DFT results

Ge in place of one Si atom 3.2 Å below the Si-terminated Mo3Si(110) surface / BEEF-vdW on rescaled rev-vdW-DF2 geometries (remark: the same calculation in rev-vdW-DF2 missed its lab check on pure metals) / substitution energy (Ge taken from solid Ge, Si returned to solid Si): 0.72 eV